Simulation summary

formula; space group; case; theory; remark; result
RuIr3; R-3m; (11-20) surface, 12.1 Å film; r2SCAN meta-GGA; -; "avg. NN distance r_NN 2.618 Å; extent of the slab's atomic coordinates along the surface normal 10.61 Å; closest atom–atom distance 2.550 Å"
Sr2YRh4Sb3; #115; neutral Sr on the Rh site (site 3 of 3), 30-atom host supercell; r2SCAN meta-GGA; doubtful: the average over energy may be far from the value at the Fermi level itself, and can even change the other way; DOS within ~0.4 eV of E_F 0.551 states/eV per atom
arsenopyrite-type iridium pernitride(0 0 1); -; thickness t = 9.3 Å; DFT-LDA; -; workfunction 5.17 eV
Sr2PbGe2; Cmmm; -; r2SCAN+rVV10; -; DOS within ~0.4 eV of E_F 0.350 states/eV per atom
Ni6BSi2; #157; neutral B on the Si site, 27-atom host supercell; r2SCAN meta-GGA; -; "mean outward displacement of first-shell atoms from the defect site -0.132 Å; largest atomic shift in the host crystal 0.297 Å"
Ba2Cu6P3; P-62m; (10-10) surface, 13.3 Å film; r2SCAN+SOC; doubtful: it includes the strain energy of another functional's geometry; surface energy σ 0.61 J/m^2
Ag3Cu7(1 0 1); #123; thickness t = 11.2 Å; HSE06 hybrid DFT; -; workfunction 4.16 eV
Co2Al5; #194; Ni on the Co site (6-fold site), substituted fraction x = 1/8; OFR2; doubtful: it includes the strain energy of another functional's geometry; substitutional energy -0.01 eV
In4AsSb3; #25; -; HSE06 hybrid DFT; doubtful; calculated HOMO-LUMO energy gap ΔE_HL 0.128 eV
ScBi2Se2S2Cl; Cm; -; DFT (PBEsol); -; CBM effective mass 0.22 m_e
AgCuAl(0 0 1); #11; thickness t = 8.2 Å; SOGGA; -; DOS within ~0.2 eV of E_F 0.286 states/eV per atom
Au2Cu3; #83; Ni on the Au site, substituted fraction x = 1/12; r2SCAN meta-GGA; -; "unit-cell parameter a 6.104 Å; unit-cell edge length c 3.681 Å; average distance from the dopant site to its 12 nearest neighbors 2.626 Å; relative change in volume per atom -1.783 %"
V3Mo; #63; -; HSE06 hybrid DFT; -; DOS within ~0.2 eV of E_F 1.008 states/eV per atom
L12 TiPt3; Pm-3m; -; MS-B86bl; -; DOS within ~0.4 eV of E_F 0.628 states/eV per atom
Ti3Ta2NbGeSi2; #38; -; LDA (VWN); -; DOS within ~0.4 eV of E_F 0.781 states/eV per atom
SnSi11; #6; neutral Si vacancy (site 8 of 11), 24-atom host supercell; HSEsol; doubtful; "M_tot per cell 0.249 μ_B; maximum site-projected spin moment 0.031 μ_B"